Calculated properties

Calculations on LaAgO<sub>3</sub> (Pm-3m, No. 221) with DFT (PBEsol) yield a lattice parameter a of 4.032 Å, a density of 7.467 g/cm³ and an average nearest-neighbor distance ⟨d<sub>NN</sub>⟩ of 2.183 Å.
With r²SCAN+D3(BJ), we obtain for Sn5MgO6 (P4mm) a m<sub>h</sub>* (harmonic average over directions) of 1.347 m₀.
With PBE+D3(BJ), we obtain for AlB<sub>3</sub>P<sub>4</sub> (P-6m2, No. 187) a density of 2.169 g/cm³, an average nearest-neighbor distance ⟨d<sub>NN</sub>⟩ of 1.981 Å, a lattice parameter a of 3.432 Å, a unit-cell parameter c of 13.76 Å and a mean bond length between the P site and its 3 nearest neighbours of 1.981 Å.
With SevenNet-0 (machine-learned potential), we obtain for Ba<sub>2</sub>TeO<sub>5</sub> (C2/c, No. 15) (remark: without LO-TO splitting) a highest Γ-point phonon frequency of 665 cm-1.